Computed values

## single B atom inserted into amorphous WSi₂, in one cell, at the highest saddle of the easiest endless path, with nearby atoms Si 1.96, Si 2.03, W 2.16, W 2.28, W 2.50 Å away, without zero-point energy
r2SCAN meta-GGA results
remark: not checked against measurements; for H in metallic glasses such barriers are mostly above the measured ones; a learned potential made the glass
activation energy of permeation per atom, relative to α-rhombohedral B: 1.76 eV